crystal; space group; system; theory; remark; theoretical energy gap [eV]
RbPbP; P63mc; on the lattice of RbPbAs; GW (G0W0@PBE); doubtful: the step to a band edge, which was taken from another method's bands, may not hold here; 0.61
TiCr2S6; #12; -; rVV10; -; 0.00
AlW7; #123; -; HSE03; -; 0.00
K3MgZn2P3O12; #5; -; DFT-HSE06; -; 6.14